Calculated properties

- PtAg intermetallic (space group Pmmn, orthorhombic), (010) slab, 11.8 Å thick film: hybrid DFT (HSE06) (remark: doubtful: the cells may differ in a second way, such as a distortion that only some of them made, so their differences needn't come from the stated change) WF 4.97 eV
- Mg₃RhPt₂In₃ intermetallic (space group P6̄2m, hexagonal), (101̄0) slab, 6.7 Å thick film: DFT (PBEsol) WF 4.19 eV
- Mn3Co4Ga (space group I4/mmm), (100) surface, 6.0 Å film: HSEsol WF 4.38 eV
- TaPt₂ intermetallic (space group I4/mmm, tetragonal), (110) slab, 9.5 Å thick film: DFT (r2SCAN) WF 4.95 eV
- Ti₄CSb₂, film, in (001) orientation,, slab thickness of about 14 Å, surface indexed in the ordered cell: optB88-vdW WF 3.80 eV
- Y₂Pd₂In intermetallic, film, in (100) orientation,, thickness ≈ 8 Å, Pt substituted for the outermost Pd: vdW-DF2 WF 3.67 eV
- zirconium bismuth oxide (Zr₂BiO₂) (space group I4/mmm, tetragonal), (101) slab, 10.6 Å thick film: rMS-RPBEl WF 2.37 eV
- La₆GeTe₃S₂(010) slab (space group C2/m, monoclinic), 12.9 Å thick film: DFT (LDA) WF 2.91 eV